DFT-PBEsol run on bare Ir(111), band of the Hf-N stretch of N bonded to two C, Hf and Ir (mixed with the skeletal bend at N bonded to two C, Hf and Ir; one mode per cell) at the reacting site after the step Hf(NMe2)4 → Hf(NMe2)3* + NMe2*, 1.0 nm² cell (remark: the product may have lower forms) finished: d_avg of the bonds involved in the stretching mode = 2.127 Å
ωB97M-V/C-PCM//B3LYP-D4 run on oxidation of the Si–Si bond in the silicon cluster model SiH2(SiH3)-SiH3 by HO2⁻ in aqueous solution, microsolvated by 6 additional H2O, c(etchant) = 1 mol/L, oxidation in multiple steps (remark: this method missed its lab check; the change with temperature is unreliable) finished: log10 of the Eyring rate constant per bond (s⁻¹) at 80 °C and 1 M etchant = 3.4
r2SCAN with half a core hole run on amorphous InGaZnO_x (In/Ga/Zn molar ratio 5/1/6), O atom (neighbours Zn at 1.95 Å (which has 4 O), Zn at 1.98 Å (4 O), In at 2.13 Å (5 O), Zn at 2.21 Å (4 O); 2.35 Å from the defect) at an O vacancy (charge +2; the missing O was bonded to 2 In and 2 Zn; nearest metals In at 2.2 Å, Zn at 2.5 Å, Zn at 2.5 Å, Zn at 2.9 Å and Zn at 3.2 Å) (remark: such values missed their lab check; a learned potential made the glass; includes a lasting rearrangement of the glass) finished: O K-edge absorption onset shift relative to the same atom without the defect = -0.56 eV, change in oxygen K-edge X-ray absorption centroid energy from that of the same atom without the defect = -0.61 eV
r2SCAN with HSE06 band edges run on WO3 (P21/c), Mn on W's site (remark: less sure for a partly filled d or f shell; the host's gap is unsure; this method missed its lab check) finished: charge-state transition level (1+/2-) referenced to the VBM = 1.41 eV, charge-state transition level (1+/2-) under the CBM = 1.70 eV